Calculations on the N vacancy in orthorhombic AlIn2N3 (Cmc21) with the study of a defect (r2SCAN, against HSE06's band edges) yield a defect's formation energy in mid-gap, under the growth that favours it of 1.05 eV.
Calculations on tetragonal Ga2GeO7Sr2 (P-421m) with r2SCAN+rVV10 yield a density of 4.82 g/cm³, an energy above competing phases of 13 meV/atom and a cohesive energy of 5.38 eV/atom.
With HSE06, we obtain for tetragonal MgSe4Zn3 (I-42m) a calculated least direct gap of 2.74 eV.
Calculations on tetragonal CrO32Si7Zr8 (I-4) with PBE0 yield a formation energy of -3.15 eV per atom.
With r2SCAN, we obtain for orthorhombic AlCuPt3 (Cmmm) a bulk modulus of 227 GPa.
Calculations on rhombohedral N6TiY8 (R-3) with r2SCAN+rVV10 yield a formation energy of -1.51 eV per atom.
With HSE06, we obtain for hexagonal Ba3O9TiWZn (P63mc) a volume of 13.8 Å³ per atom.
Calculations on tetragonal NiPd2 (I4/mmm) with r2SCAN yield a net magnetic moment of 0.54 μB per atom.